Computed values

Task: estimate the GGA-PBEsol result for Mn₂Fe₃Ge₃ (manganese iron germanide) in R3̄m, no. 166 (remark: doubtful).
Answer: bulk modulus 227 GPa

Task: estimate the MS-PBEl result for a neutral In vacancy in SrPdIn in P31m (27-atom cell).
Answer: density of states within about 0.4 eV of the Fermi level 0.514 states/eV per atom

Q: What does vdW-DF2 give for neutral antisite zinc on the tantalum sublattice in intermetallic Ta₂MoZn in P4/mmm, no. 123 (32-atom cell, μ_i = μ_i(pure element)) (remark: doubtful: it includes the strain energy of another functional's geometry)?
A: The defect formation energy is 0.74 eV.

Q: What does GGA-PBEsol give for CrPt12Sn3 in P4/mmm?
A: The lattice constant a is 3.969 Å and the lattice constant c is 15.92 Å.